Computed values

According to r²SCAN, an O atom (bonded to 1 In, 1 Ga and 2 Zn; 3.43 Å from the defect) at an O vacancy holding two H (charge +2; as one H on metal and a hydroxyl; the missing O was bonded to 3 In and 1 Ga; nearest metals In at 2.1 Å, In at 2.2 Å, Ga at 2.3 Å, In at 2.4 Å and Ga at 3.4 Å) in InGaZnO4 in the amorphous phase (remark: not checked against measurements; a learned potential made the glass; without the cell's charged background, about 0.2 eV higher per unit of positive charge; with the core hole its sign may differ) has an O 1s BE shift (initial state only) vs. mean O BE of the defect-free film of 0.35 eV and a change in the atom's initial-state O 1s binding energy on introducing the defect of 0.32 eV.